Computed values

Q: What does r²SCAN give for the Sc4PtGa3 (311) surface in Amm2?
A: The surface energy σ is 1.38 J m-2.

Q: What does r²SCAN give for the Sc2Au4ZnAl (10-11) surface in P-3m1?
A: The surface energy σ is 1.44 J m-2.

Q: What does r²SCAN give for the (212) surface of ZrMoN2 in Pnma?
A: The surface energy σ is 2.18 J m-2.

Q: What does r2SCAN+rVV10 give for the Na2HgGe (110) surface in Cmcm?
A: The surface energy σ is 0.46 J m-2.

Q: What does r2SCAN+U give for the MgTi4V7O16 (0001) surface in R-3m?
A: The surface energy σ is 1.77 J m-2.

Q: What does r²SCAN give for the Cs4(CN)I3 (01-12) surface in R3m?
A: The surface energy σ is 0.12 J m-2.

Q: What does r²SCAN give for the Rb6As2TeSe3S4 (01-1) surface in P-1?
A: The surface energy σ is 0.19 J m-2.

Q: What does r²SCAN give for the Cs4(CN)Br3 (211) surface in Aem2?
A: The surface energy σ is 0.16 J m-2.